Computed values

MgZn3Se4 (space group P-43m), B on Zn's site, an ordered alloy; DD-RSH-CAM (remark: this method missed its lab check); highest stable charge: 1 e; lowest stable charge: -1 e
aqueous cleavage of the Ge-Ge bond of GeH-Ge at a corner of a ten-atom cage cut from germanium and capped with H, as on a (111) face (a cluster model of germanium) by HF, dissociative route in 1 M etchant with 3 extra explicit solvent waters; ωB97M-V/SMD//B3LYP-D4 (remark: this method missed its lab check); electronic energy of the reactant complex relative to the separated reactants: -27.0 kJ/mol; electronic energy of the first transition state relative to the separated reactants (Ge-Ge breaks and H transfer): 144.5 kJ/mol; electronic energy of the intermediate relative to the separated reactants (with the bond broken and nothing in its place): 112.7 kJ/mol; electronic energy of the second transition state relative to the separated reactants (Ge-F forms): 129.8 kJ/mol; electronic energy of the product complex relative to the separated reactants: -0.4 kJ/mol
reaction Ta((CH3)3CN)(N(CH3)2)2(NH3)* → Ta((CH3)3CN)(N(CH3)2)2(NH2)* + H* on N-terminated ε-TaN(10-11); RPBE//rev-vdW-DF2 (remark: this method puts whole depositions too far uphill); reaction energy (each species adsorbed separately): -1.30 eV
a-InGaZnO (In:Ga:Zn = 2:3:1), Zn atom (bonded to 5 O; 3.23 Å from the defect) at interstitial H (charge -1; as a hydroxyl; nearest metals Zn at 2.3 Å, Zn at 2.4 Å, Ga at 2.5 Å, Ga at 2.6 Å and Zn at 2.7 Å); DFT-r2SCAN (remark: not checked against measurements; a learned potential made the glass; metals trap two of the electrons, and in HSE06 such forms are almost never as stable as charge +1; without the cell's charged background, about 0.2 eV higher per unit of positive charge; with the core hole its sign may differ); initial-state Zn 1s binding-energy shift (relative to its element's mean in the defect-free film): 0.11 eV; initial-state Zn 1s binding-energy shift (relative to the same atom without the defect): -0.02 eV
wurtzite-type AlN with zinc substituted on 12.5% and tin on 12.5% of the cation sites, no applied stress, one quasirandom Al36Zn6Sn6N48 supercell, single-domain homogeneous reversal by way of the h-BN-type structure; r2SCAN+rVV10 (remark: this method missed its lab check; real films switch at far lower fields); intrinsic coercive field from the path's steepest slope (forward): 30.3 MV/cm; intrinsic coercive field from the path's steepest slope (backward): 29.7 MV/cm
the gas-phase ligand exchange Si(OCH3)4 + GeH4 → SiH(OCH3)3 + GeH3OCH3; transition-state theory with Eckart tunneling on ωB97M-V//ωB97X-D3(BJ) (remark: not checked against measurements); log10 of the rate constant in cm³ molecule⁻¹ s⁻¹ (100 °C, high-pressure limit): -37.0; log10 of the rate constant in cm³ molecule⁻¹ s⁻¹ (200 °C, high-pressure limit): -32.2; log10 of the rate constant in cm³ molecule⁻¹ s⁻¹ (300 °C, high-pressure limit): -29.0; log10 of the rate constant in cm³ molecule⁻¹ s⁻¹ (400 °C, high-pressure limit): -26.8
clean Co(0001) surface, O atom (bonded to H and C) of intact adsorbed EtCOOH, 1.19 nm⁻² coverage; PBEsol ΔSCF on r2SCAN+rVV10 geometries (remark: not checked against measurements); core-level O 1s binding-energy shift (relative to O bonded to H and C in gaseous EtCOOH, after adding the adsorbate-free surface's work function): -1.37 eV
PtAl2 (space group Fm-3m), randomly placed Al atoms on Pt sites, 5.8 per 100 lattice sites, or 17% of the Pt sites; LDA on PBEsol geometries; density of states at the Fermi level: 0.37 states/(eV atom)